First-principles data

* layered hexagonal phase of ZnS with a cadmium cation fraction of 16.7%, constrained to stay flat, stress-free, one quasi-random Zn40Cd8S48 cell: LDA (remark: not checked against measurements) a 3.969 Å, unit-cell edge c 5.634 Å